Formula, Space group, Case, Theory, Result
ZrTe, P-6m2, uniaxial strain ε = -0.75% along [11-20], DFT-r2SCAN, lowest Γ-point phonon frequency excluding acoustic modes (imaginary reported as negative) 198.0 1/cm
LuZr3, Pmm2, -, DFT-PBEsol, electron-phonon resistivity at 300 K 51.4 μΩ·cm